{"formula": "Mo1 V2", "sg": "I4/mmm, No. 139", "xc": "mBEEF", "DOS within ~0.2 eV of E_F [states/eV per atom]": 1.198, "avg. Fermi velocity v_F [10⁵ m/s]": 3.970}